manganese niobium fluoride (MnNbF6) (P-1, triclinic) / DFT-r2SCAN / net magnetic moment μ 0.00 μ_B/atom
Ac2HAsO2 (Cm) / DFT (LDA) / calculated density 8.24 g cm⁻³